Computed values

GaV (space group Cmcm, orthorhombic), +0.75% (001) biaxial strain by r2SCAN+SOC => volume 14 Å³/atom